First-principles data

| crystal | case | method | remark | O 1s BE shift (initial state only) vs. mean O BE of the defect-free film [eV] | ΔEB(O 1s, initial state) with respect to the same site in the defect-free cell [eV] |
|---|---|---|---|---|---|
| a-GaZnO (Ga:Zn = 1:2) | O atom (bonded to 4 Zn; 3.83 Å from the defect) at an O vacancy with one H 3.8 Å away (charge -1; as H on metal; the missing O was bonded to 2 Ga and 1 Zn; the metals nearest to the vacant site are Zn at 1.7 Å, Ga at 1.8 Å, Zn at 2.1 Å, Zn at 2.4 Å and Zn at 2.8 Å) | r²SCAN | not checked against measurements; a learned potential made the glass; metals trap two of the electrons, and in HSE06 such forms are almost never as stable as charge +1; without the cell's charged background, about 0.2 eV higher per unit of positive charge; with the core hole its sign may differ | 0.30 | 0.26 |
| In-Ga-Zn oxide (amorphous, 3:1:2 metal atomic ratio) | O atom (bonded to 3 In and 1 Zn; 3.09 Å from the defect) at interstitial H (charge -1; as H on metal; nearest metals Zn at 1.6 Å, Zn at 1.8 Å, Zn at 3.0 Å, Zn at 3.6 Å and Ga at 3.7 Å) | r²SCAN | not checked against measurements; a learned potential made the glass; usually not the lowest form at this charge; includes a lasting rearrangement of the glass; without the cell's charged background, about 0.2 eV higher per unit of positive charge; with the core hole its sign may differ | -0.19 | -0.33 |
| melt-quenched amorphous InGaZnO4 (quench rate 270 K/ps) | O atom (bonded to 1 In, 1 Ga and 2 Zn; 3.66 Å from the defect) at interstitial H (charge -1; as a hydroxyl; nearest metals In at 2.4 Å, In at 2.6 Å, Zn at 2.6 Å, Zn at 2.8 Å and Ga at 2.9 Å) | r²SCAN | not checked against measurements; a learned potential made the glass; it may ionize in a larger cell; metals trap two of the electrons, and in HSE06 such forms are almost never as stable as charge +1; includes a lasting rearrangement of the glass; without the cell's charged background, about 0.2 eV higher per unit of positive charge; with the core hole its sign may differ | 0.09 | -0.01 |
| In-Ga-Zn oxide (amorphous, 3:1:1 metal atomic ratio) | O atom (bonded to 2 In and 1 Ga; 1.76 Å from the defect) at interstitial H (charge -1; as a hydroxyl; nearest metals Zn at 2.6 Å, In at 2.9 Å, In at 2.9 Å, Ga at 3.0 Å and In at 3.1 Å) | r²SCAN | not checked against measurements; a learned potential made the glass; it may ionize in a larger cell; metals trap two of the electrons, and in HSE06 such forms are almost never as stable as charge +1; without the cell's charged background, about 0.2 eV higher per unit of positive charge; with the core hole its sign may differ | 0.00 | 0.10 |
| non-crystalline Ga2O3 | O atom (bonded to 4 Ga; 3.14 Å from the defect) at interstitial H (charge +1; as a hydroxyl; nearest metals Ga at 2.3 Å, Ga at 2.6 Å, Ga at 2.7 Å, Ga at 2.7 Å and Ga at 2.9 Å) | r²SCAN | not checked against measurements; a learned potential made the glass; without the cell's charged background, about 0.2 eV higher per unit of positive charge; with the core hole its sign may differ | 0.44 | 0.22 |
| In-Ga-Zn oxide (amorphous, 1:4:1 metal atomic ratio) | O atom (bonded to 1 In, 2 Ga and 1 Zn; 3.06 Å from the defect) at interstitial H (charge -1; as H on metal; nearest metals Zn at 1.7 Å, Zn at 1.7 Å, Ga at 2.6 Å, Ga at 3.1 Å and In at 3.3 Å) | r²SCAN | not checked against measurements; a learned potential made the glass; usually not the lowest form at this charge; without the cell's charged background, about 0.2 eV higher per unit of positive charge; with the core hole its sign may differ | 0.37 | -0.10 |
| a-InGaO (In:Ga = 1:1) | O atom (bonded to 2 In and 1 Ga; 3.49 Å from the defect) at interstitial H (charge +1; as a hydroxyl; nearest metals In at 2.6 Å, In at 2.6 Å, In at 3.0 Å, In at 3.4 Å and In at 3.4 Å) | r²SCAN | not checked against measurements; a learned potential made the glass; without the cell's charged background, about 0.2 eV higher per unit of positive charge; with the core hole its sign may differ | -0.31 | -0.04 |
| a-InGaO (In:Ga = 1:2) | O atom (bonded to 3 Ga; to 1 In and 2 Ga without the defect; 3.17 Å from the defect) at an O vacancy (charge 0; the missing O was bonded to 3 Ga; nearest metals Ga at 1.4 Å, Ga at 1.6 Å, Ga at 2.3 Å, In at 3.2 Å and In at 3.7 Å) | r²SCAN | not checked against measurements; a learned potential made the glass; includes a lasting rearrangement of the glass; with the core hole its sign may differ | 0.06 | 0.05 |
| amorphous In-Ga-Zn oxide (In:Ga:Zn = 3:2:1) | O atom (bonded to 3 In and 1 Zn; 3.17 Å from the defect) at an O vacancy holding one H (charge +1; as H on metal; the missing O was bonded to 2 In and 1 Ga; nearest metals Ga at 1.8 Å, In at 2.2 Å, In at 2.3 Å, In at 3.6 Å and Ga at 3.7 Å) | r²SCAN | not checked against measurements; a learned potential made the glass; without the cell's charged background, about 0.2 eV higher per unit of positive charge; with the core hole its sign may differ | -0.27 | 0.15 |
| a-InZnO (In:Zn = 2:1) | O atom (bonded to 3 In and 1 Zn; 3.02 Å from the defect) at an O vacancy (charge +2; the missing O was bonded to 3 In and 1 Zn; nearest metals In at 2.3 Å, In at 2.5 Å, In at 2.6 Å, In at 2.8 Å and Zn at 2.9 Å) | r²SCAN | not checked against measurements; a learned potential made the glass; includes a lasting rearrangement of the glass; without the cell's charged background, about 0.2 eV higher per unit of positive charge; with the core hole its sign may differ | 0.37 | -0.29 |
| In-Ga-Zn oxide (amorphous, 2:1:2 metal atomic ratio) | O atom (bonded to 2 In and 2 Zn; to 1 In and 2 Zn without the defect; 3.49 Å from the defect) at an O vacancy holding one H (charge +1; as H on metal; the missing O was bonded to 1 Ga and 3 Zn; nearest metals Zn at 2.0 Å, Zn at 2.2 Å, Ga at 2.3 Å, Zn at 2.7 Å and Zn at 3.3 Å) | r²SCAN | not checked against measurements; a learned potential made the glass; without the cell's charged background, about 0.2 eV higher per unit of positive charge; with the core hole its sign may differ | -0.11 | 0.37 |
| a-InGaO (In:Ga = 1:5) | O atom (bonded to 3 Ga; 3.20 Å from the defect) at interstitial H (charge -1; as H on metal; nearest metals Ga at 1.6 Å, Ga at 2.3 Å, Ga at 2.4 Å, Ga at 2.9 Å and In at 3.2 Å) | r²SCAN | not checked against measurements; a learned potential made the glass; usually not the lowest form at this charge; without the cell's charged background, about 0.2 eV higher per unit of positive charge; with the core hole its sign may differ | -0.65 | -0.03 |
| In-Ga-Zn oxide (amorphous, 1:3:6 metal atomic ratio) | O atom (bonded to 1 Ga and 3 Zn; 3.52 Å from the defect) at interstitial H (charge -1; as a hydroxyl; nearest metals Zn at 2.5 Å, Ga at 2.5 Å, Zn at 2.5 Å, Ga at 2.7 Å and Zn at 3.0 Å) | r²SCAN | not checked against measurements; a learned potential made the glass; metals trap two of the electrons, and in HSE06 such forms are almost never as stable as charge +1; includes a lasting rearrangement of the glass; without the cell's charged background, about 0.2 eV higher per unit of positive charge; with the core hole its sign may differ | -0.35 | -0.35 |
| amorphous In-Ga oxide (In:Ga = 2:1) | O atom (bonded to 1 In and 2 Ga; 3.43 Å from the defect) at an O vacancy holding two H (charge +2; as one H on metal and a hydroxyl; the missing O was bonded to 2 In and 2 Ga; nearest metals Ga at 1.8 Å, Ga at 1.9 Å, In at 2.7 Å, In at 3.2 Å and Ga at 3.5 Å) | r²SCAN | not checked against measurements; a learned potential made the glass; includes a lasting rearrangement of the glass; without the cell's charged background, about 0.2 eV higher per unit of positive charge; with the core hole its sign may differ | -0.46 | 0.12 |
| In-Ga-Zn oxide (amorphous, 4:1:1 metal atomic ratio) | O atom (bonded to 1 In, 1 Ga and 1 Zn; 2.60 Å from the defect) at interstitial H (charge -1; as H on metal; nearest metals In at 1.8 Å, Zn at 2.0 Å, In at 2.6 Å, Ga at 3.0 Å and Ga at 3.2 Å) | r²SCAN | not checked against measurements; a learned potential made the glass; usually not the lowest form at this charge; without the cell's charged background, about 0.2 eV higher per unit of positive charge; with the core hole its sign may differ | 0.04 | -0.06 |
| a-InZnO (In:Zn = 1:3) | O atom (bonded to 4 Zn; 3.29 Å from the defect) at an O vacancy (charge 0; the missing O was bonded to 1 In and 3 Zn; nearest metals Zn at 1.5 Å, Zn at 1.5 Å, In at 2.1 Å, Zn at 2.5 Å and Zn at 3.0 Å) | r²SCAN | not checked against measurements; a learned potential made the glass; it may ionize in a larger cell; with the core hole its sign may differ | 0.47 | -0.13 |
| In-Ga-Zn oxide (amorphous, 1:1:2 metal atomic ratio) | O atom (bonded to 1 In and 2 Zn; to 2 In and 2 Zn without the defect; 3.50 Å from the defect) at an O vacancy (charge +2; the missing O was bonded to 1 Ga and 3 Zn; nearest metals Zn at 2.1 Å, Zn at 2.3 Å, Ga at 2.9 Å, Zn at 2.9 Å and Zn at 3.4 Å) | r²SCAN | not checked against measurements; a learned potential made the glass; without the cell's charged background, about 0.2 eV higher per unit of positive charge; with the core hole its sign may differ | 0.00 | -0.05 |
| a-InZnO (In:Zn = 5:1) | O atom (neighbours In at 2.08 Å (which has 5 O), Zn at 2.11 Å (4 O), In at 2.20 Å (5 O), In at 2.36 Å (6 O); 2.85 Å from the defect) at an O vacancy (charge 0; the missing O was bonded to 2 In and 1 Zn; nearest metals Zn at 1.7 Å, In at 2.1 Å, In at 2.5 Å, Zn at 2.7 Å and In at 3.0 Å) | r²SCAN | not checked against measurements; a learned potential made the glass; it may ionize in a larger cell; with the core hole its sign may differ | 0.40 | 0.87 |
| In-Ga-Zn oxide (amorphous, 2:3:1 metal atomic ratio) | O atom (bonded to 1 In, 2 Ga and 1 Zn; 2.72 Å from the defect) at an O vacancy (charge 0; the missing O was bonded to 3 In; nearest metals In at 1.8 Å, In at 2.0 Å, In at 2.5 Å, Zn at 3.4 Å and Ga at 3.5 Å) | r²SCAN | not checked against measurements; a learned potential made the glass; with the core hole its sign may differ | 0.48 | 0.18 |
| In-Ga-Zn oxide (amorphous, 2:1:3 metal atomic ratio) | O atom (bonded to 1 Ga and 2 Zn; to 1 In and 3 Zn without the defect; 2.83 Å from the defect) at interstitial H (charge -1; as H on metal; nearest metals Zn at 1.7 Å, Zn at 1.7 Å, Zn at 2.6 Å, Zn at 2.7 Å and Zn at 3.0 Å) | r²SCAN | not checked against measurements; a learned potential made the glass; usually not the lowest form at this charge; includes a lasting rearrangement of the glass; without the cell's charged background, about 0.2 eV higher per unit of positive charge; with the core hole its sign may differ | -0.33 | -0.55 |
| a-GaZnO (Ga:Zn = 5:1) | O atom (bonded to 3 Ga; 3.09 Å from the defect) at interstitial H (charge +1; as a hydroxyl; nearest metals Ga at 2.3 Å, Ga at 2.4 Å, Ga at 2.7 Å, Ga at 2.9 Å and Ga at 3.0 Å) | r²SCAN | not checked against measurements; a learned potential made the glass; without the cell's charged background, about 0.2 eV higher per unit of positive charge; with the core hole its sign may differ | 0.30 | 0.20 |
| a-InZnO (In:Zn = 1:1) | O atom (bonded to 2 In and 2 Zn; to 2 In and 1 Zn without the defect; 2.65 Å from the defect) at interstitial H (charge -1; as H on metal; nearest metals In at 1.9 Å, Zn at 2.0 Å, In at 2.2 Å, In at 3.0 Å and In at 3.4 Å) | r²SCAN | not checked against measurements; a learned potential made the glass; usually not the lowest form at this charge; includes a lasting rearrangement of the glass; without the cell's charged background, about 0.2 eV higher per unit of positive charge; with the core hole its sign may differ | -0.08 | -0.08 |
| In-Ga-Zn oxide (amorphous, 10:1:1 metal atomic ratio) | O atom (neighbours Ga at 1.88 Å (which has 5 O), Zn at 1.93 Å (4 O), In at 2.13 Å (5 O); 1.88 Å from the defect) at an O vacancy (charge +2; the missing O was bonded to 2 In and 1 Zn; nearest metals Zn at 2.2 Å, In at 2.3 Å, In at 2.9 Å, Ga at 3.0 Å and In at 3.6 Å) | r²SCAN | not checked against measurements; a learned potential made the glass; without the cell's charged background, about 0.2 eV higher per unit of positive charge; with the core hole its sign may differ | 0.30 | 0.50 |
| a-InZnO (In:Zn = 1:2) | O atom (bonded to 2 In and 2 Zn; 2.74 Å from the defect) at an O vacancy holding two H (charge 0; as two H on metals; the missing O was bonded to 2 In and 1 Zn; nearest metals Zn at 1.8 Å, In at 1.9 Å, In at 2.4 Å, In at 3.1 Å and Zn at 3.6 Å) | r²SCAN | not checked against measurements; a learned potential made the glass; with the core hole its sign may differ | 0.25 | 0.08 |
| amorphous Ga-Zn oxide (Ga:Zn = 1:1) | O atom (bonded to 2 Ga and 1 Zn; 3.91 Å from the defect) at an O vacancy holding two H (charge +2; as one H on metal and a hydroxyl; the missing O was bonded to 2 Ga and 1 Zn; nearest metals Ga at 1.7 Å, Ga at 1.9 Å, Zn at 2.3 Å, Zn at 2.7 Å and Ga at 3.4 Å) | r²SCAN | not checked against measurements; a learned potential made the glass; without the cell's charged background, about 0.2 eV higher per unit of positive charge; with the core hole its sign may differ | -0.16 | 0.01 |
| In-Ga-Zn oxide (amorphous, 1:3:2 metal atomic ratio) | O atom (bonded to 1 In and 2 Ga; 3.98 Å from the defect) at interstitial H (charge -1; as a hydroxyl; nearest metals Zn at 2.4 Å, Zn at 2.4 Å, Zn at 2.4 Å, Ga at 2.6 Å and In at 2.7 Å) | r²SCAN | not checked against measurements; a learned potential made the glass; metals trap two of the electrons, and in HSE06 such forms are almost never as stable as charge +1; includes a lasting rearrangement of the glass; without the cell's charged background, about 0.2 eV higher per unit of positive charge; with the core hole its sign may differ | 0.12 | -0.33 |
| amorphous In-Zn oxide (In:Zn = 1:5) | O atom (bonded to 1 In and 3 Zn; 3.46 Å from the defect) at an O vacancy (charge +2; the missing O was bonded to 4 Zn; nearest metals Zn at 1.7 Å, Zn at 2.4 Å, Zn at 2.7 Å, Zn at 2.9 Å and In at 3.1 Å) | r²SCAN | not checked against measurements; a learned potential made the glass; includes a lasting rearrangement of the glass; without the cell's charged background, about 0.2 eV higher per unit of positive charge; with the core hole its sign may differ | 0.04 | 0.03 |
| a-GaZnO (Ga:Zn = 2:1) | O atom (bonded to 2 Ga and 1 Zn; 3.03 Å from the defect) at an O vacancy (charge 0; the missing O was bonded to 2 Ga and 1 Zn; nearest metals Ga at 1.5 Å, Ga at 1.5 Å, Zn at 2.3 Å, Ga at 2.9 Å and Ga at 3.3 Å) | r²SCAN | not checked against measurements; a learned potential made the glass; with the core hole its sign may differ | -0.17 | 0.02 |
| In-Ga-Zn oxide (amorphous, 5:1:6 metal atomic ratio) | O atom (bonded to 1 In and 2 Zn; to 2 In and 2 Zn without the defect; 3.73 Å from the defect) at interstitial H (charge +1; as a hydroxyl; nearest metals In at 2.6 Å, In at 2.6 Å, Zn at 2.7 Å, Zn at 2.7 Å and In at 3.0 Å) | r²SCAN | not checked against measurements; a learned potential made the glass; without the cell's charged background, about 0.2 eV higher per unit of positive charge; with the core hole its sign may differ | -0.29 | -0.02 |
| a-GaZnO (Ga:Zn = 1:5) | O atom (bonded to 1 Ga and 3 Zn; 3.37 Å from the defect) at interstitial H (charge +1; as a hydroxyl; nearest metals Zn at 2.5 Å, Zn at 2.5 Å, Zn at 2.6 Å, Zn at 2.8 Å and Zn at 2.9 Å) | r²SCAN | not checked against measurements; a learned potential made the glass; includes a lasting rearrangement of the glass; without the cell's charged background, about 0.2 eV higher per unit of positive charge; with the core hole its sign may differ | 0.75 | 0.63 |
| a-InGaO (In:Ga = 3:1) | O atom (bonded to 3 In; to 4 In without the defect; 2.72 Å from the defect) at interstitial H (charge -1; as a hydroxyl; nearest metals Ga at 2.4 Å, In at 2.4 Å, In at 2.5 Å, In at 2.7 Å and In at 3.5 Å) | r²SCAN | not checked against measurements; a learned potential made the glass; metals trap two of the electrons, and in HSE06 such forms are almost never as stable as charge +1; includes a lasting rearrangement of the glass; without the cell's charged background, about 0.2 eV higher per unit of positive charge; with the core hole its sign may differ | -0.54 | -1.20 |
| In-Ga-Zn oxide (amorphous, 1:1:4 metal atomic ratio) | O atom (bonded to 1 In and 3 Zn; 3.42 Å from the defect) at interstitial H (charge -1; as a hydroxyl; nearest metals Zn at 2.5 Å, Zn at 2.5 Å, In at 2.7 Å, Zn at 2.7 Å and Zn at 2.8 Å) | r²SCAN | not checked against measurements; a learned potential made the glass; metals trap two of the electrons, and in HSE06 such forms are almost never as stable as charge +1; includes a lasting rearrangement of the glass; without the cell's charged background, about 0.2 eV higher per unit of positive charge; with the core hole its sign may differ | 0.18 | 0.26 |